At the r2SCAN level, CuAu-ordered CuGaS2 (P-4m2) shows a rigidity modulus of 39 GPa and a modulus of elasticity in tension of 101 GPa.
At the PBEsol level, WCoB (Pnma) shows a rigidity modulus of 210 GPa and a modulus of elasticity in tension of 527 GPa.
At the r2SCAN level, Cs$_{2}$ReN$_{3}$ (Cc) shows a rigidity modulus of 10 GPa and a modulus of elasticity in tension of 28 GPa.
At the r2SCAN+rVV10 level, Pb$_{4}$MgSe$_{5}$ (I4/m) shows a rigidity modulus of 29 GPa and a modulus of elasticity in tension of 73 GPa.
According to r2SCAN+rVV10, IrPS (P2$_{1}$3) has a rigidity modulus of 141 GPa and a modulus of elasticity in tension of 346 GPa.
According to r2SCAN, Gd$_{2}$Y$_{2}$O$_{4}$TeCl$_{2}$ (I4/mmm) has a rigidity modulus of 40 GPa and a modulus of elasticity in tension of 104 GPa.
At the PBEsol level, Ca12N (P-3m1) shows a rigidity modulus of 10 GPa and a modulus of elasticity in tension of 26 GPa.
According to PBEsol, GaNbO$_{4}$ (I4$_{1}$md) has a rigidity modulus of 87 GPa and a modulus of elasticity in tension of 229 GPa.